Computed values

r²SCAN+U gives orthorhombic BiFe<sub>2</sub>CmO<sub>6</sub> (No. 26) a field gradient Vzz (Bi) of -15.7 ×10²¹ V/m², a field gradient's asymmetry (Bi) of 0.05, a quadrupole coupling size (Bi) of 160 MHz, a highest NQR line (Bi) of 26.7 MHz, a field gradient Vzz (Fe) of 0.58 ×10²¹ V/m² and a field gradient's asymmetry (Fe) of 0.75. r2SCAN meta-GGA gives cubic Mg<sub>3</sub>Pd<sub>2</sub>Ga (No. 227) a field gradient Vzz (Mg) of -1.80 ×10²¹ V/m², a field gradient's asymmetry (Mg) of 0.27, a quadrupole coupling size (Mg) of 8.65 MHz, a highest NQR line (Mg) of 2.56 MHz, a field gradient Vzz (Pd) of -5.84 ×10²¹ V/m² and a field gradient's asymmetry (Pd) of 0.00. r2SCAN meta-GGA gives trigonal MgGaIO<sub>6</sub> (No. 163) a field gradient Vzz (Mg) of -0.059 ×10²¹ V/m², a field gradient's asymmetry (Mg) of 0.00, a quadrupole coupling size (Mg) of 0.284 MHz, a highest NQR line (Mg) of 0.085 MHz, a field gradient Vzz (Ga) of 2.63 ×10²¹ V/m² and a field gradient's asymmetry (Ga) of 0.00. r²SCAN+U+rVV10 gives monoclinic CoW<sub>2</sub>Cl<sub>10</sub> (No. 9) a field gradient Vzz (Co) of 8.61 ×10²¹ V/m², a field gradient's asymmetry (Co) of 0.17, a quadrupole coupling size (Co) of 87.5 MHz and a highest NQR line (Co) of 18.7 MHz.